Computed values

Crystal; Symmetry; experimental value; Theory; B0 [GPa]
cubic BaPb3S4; Pm-3m, no. 221; -; r²SCAN+rVV10; 56
cubic Ti2OsAl; Fm-3m, no. 225; -; r²SCAN; 189
cubic LuScC; F-43m, no. 216; -; r²SCAN; 84
cubic thorium diphosphate; Pa-3, no. 205; -; r²SCAN; 114
NaInSnO4; Pmc21; -; r²SCAN; 125
InAl2P3; Cc; -; r²SCAN; 83
cubic CsRb2; Fd-3m, no. 227; -; r²SCAN; 2
CdZn3Sb2N6; P21; -; r²SCAN+rVV10; 144
hexagonal Re2BC; P-6m2, no. 187; -; r²SCAN; 404
trigonal Lu2Hf2N; P-3m1, no. 164; -; r²SCAN; 92
cubic Dy5Lu3Ir2Al2; F-43m, no. 216; -; r²SCAN; 74
MgZn2Te2Se; P3m1; -; r²SCAN; 49
tetragonal ZnGa2SnAs4; I-4, no. 82; -; r²SCAN+rVV10; 70
tetragonal CsTa2O5F; I-4m2, no. 119; -; r²SCAN; 113
triclinic PtGa5Al3O14; P1, no. 1; -; r²SCAN; 231
monoclinic Mn3Pd6Sn; C2/m, no. 12; -; r²SCAN; 149
orthorhombic Cs2Lu4MgTe8; Pmma, no. 51; -; r²SCAN+rVV10; 35
KNbTe2; Cm; -; r²SCAN+rVV10; 44
triclinic Ti2GeO6; P-1, no. 2; -; r²SCAN; 77
NiAs-type BaO; P63/mmc; BaO (Fm-3m): bulk modulus = 68.5 GPa; r²SCAN; 73
tetragonal TiW2Au; P42/mmc, no. 131; -; r²SCAN; 240
hexagonal RbGd2H2S2; P63/mmc, no. 194; -; r²SCAN; 52
monoclinic Sc6GeC2Se3; C2/m, no. 12; -; r²SCAN; 103
Hf2TaNbC4; Imma; -; r²SCAN; 287
tetragonal CaYGaGeO6; I41/a, no. 88; -; r²SCAN+rVV10; 142
monoclinic ordered Cs0.5Rb0.5SnI3; P21/m, no. 11; -; r²SCAN+rVV10; 17
orthorhombic YTaN2; Pnma, no. 62; -; r²SCAN; 230
rhombohedral Sc2GeSe; R-3m, no. 166; -; r²SCAN; 80
monoclinic TaNi4IrCuTe2; C2/m, no. 12; -; r²SCAN; 115
trigonal TiMn2Co4Sb3; P3m1, no. 156; -; r²SCAN; 150
monoclinic trisilicon tetranitride; C2/m, no. 12; Si3N4 (phase not stated): bulk modulus = 235 GPa (ceramic); r²SCAN; 167
Rh7Pt3Sn2; P-3m1; -; r²SCAN; 234